Within DFT-r2SCAN, smithsonite (ZnCO3) (#167) ((11-20)-plane biaxial strain: -1%) is found to have an out-of-plane strain ε_⊥ for the (11-20) orientation of 0.780 %.
Ba2RuZnO6 (Fm-3m) (+2% uniaxial strain along [111]) was studied in v2-sregTM (remark: not the ground state), where its density of states within about 0.2 eV of the Fermi energy equals 0.503 states/eV per atom, its spin polarization P close to the Fermi level equals 99.75 % and its largest single-site spin moment (m_max) equals 1.289 μB.